DFT results

HSE06 hybrid DFT gives WZr$_4$C$_4$ (space group I4/m) a bulk modulus of 219 GPa.
DFT (PBEsol) predicts that CrPt4CoP (space group P4/mmm) (remark: doubtful) has a bulk modulus of 235 GPa.
SevenNet-0 (machine-learned potential) gives LaPtPb2 (space group P4/nmm) (remark: doubtful: it relaxed to a cell whose proportions differ from the given one's by over 8%) a bulk modulus of 64 GPa.
r2SCAN meta-GGA gives As2 Cu1 K4 Rb1 (space group No. 166) (on the lattice of RbK4CuSb2) a bulk modulus of 7 GPa.
DFT (PBEsol) predicts that AlGa$_6$Mg (space group P4/mmm) has a bulk modulus of 59 GPa.
DFT (PBEsol) predicts that TaTi$_4$C$_5$ (space group I4/m) has a bulk modulus of 284 GPa.
SevenNet-l3i5 (machine-learned potential) predicts that WMoPt2 (space group P4/mmm) has a bulk modulus of 293 GPa.
MACE-MPA-0 (machine-learned potential) predicts that NiCrMo$_2$N (space group P4/mmm) has a bulk modulus of 256 GPa.
HSE06 hybrid DFT predicts that BiCuSr (space group P$\bar{6}$m2) has a bulk modulus of 43 GPa.
DFT (PBEsol) predicts that MgSc$_2$CSn (space group P4/mmm) has a bulk modulus of 98 GPa.
DFT (PBEsol) predicts that CdAuKTe$_2$ (space group P2/c) has a bulk modulus of 16 GPa.
MACE-MPA-0 (machine-learned potential) gives Sc2Nb2O7 (space group Fd-3m) a bulk modulus of 192 GPa.
DFT (PBEsol) predicts that CdSr$_2$H$_6$ (space group P$\bar{3}$m1) has a bulk modulus of 51 GPa.
DFT (PBEsol) predicts that Pb4CdS2Se3 (space group R-3m) (on the lattice of Pb4MgS2Se3) has a bulk modulus of 63 GPa.
DFT (PBEsol) gives BiLa$_4$Mg$_4$Sb$_3$O$_2$ (space group Amm2) a bulk modulus of 70 GPa.
PET-OMAD-S (machine-learned potential) predicts that ordered VSi$_{0.5}$Ge$_{0.5}$ (space group Pmmm) has a bulk modulus of 170 GPa.
r2SCAN meta-GGA predicts that YRu (space group P63/mmc) has a bulk modulus of 105 GPa.
PET-MAD-S 1.6 (machine-learned potential) gives Zn$_2$HgBa (space group R3m) a bulk modulus of 40 GPa.
DFT (PBEsol) predicts that PbBaGe$_2$O$_6$ (space group Fm$\bar{3}$m) has a bulk modulus of 169 GPa.
DFT-LDA predicts that Ag$_2$YAl (space group Fm$\bar{3}$m) has a bulk modulus of 112 GPa.
MACE-MPA-0 (machine-learned potential) predicts that Ga$_2$Co$_4$TaSc (space group P$\bar{6}$m2) has a bulk modulus of 153 GPa.
r2SCAN meta-GGA gives Nb$_3$TiC$_2$Sn$_2$ (space group P3m1) a bulk modulus of 159 GPa.
rVV10 gives Sn$_2$VTiS$_8$ (space group P$\bar{3}$m1) a bulk modulus of 40 GPa.
SevenNet-0 (machine-learned potential) predicts that Co$_3$Ru$_3$MoTa (space group P$\bar{4}$m2) has a bulk modulus of 217 GPa.